Simulation summary

formula & space group & functional & density of states within about 0.2 eV of the Fermi energy [states/eV per atom] & mean Fermi velocity ⟨v_F⟩ [10⁵ m/s] \\
\hline
Ir2TaMg & P4/mmm, No. 123 & HSE06 & 0.451 & 5.897 \\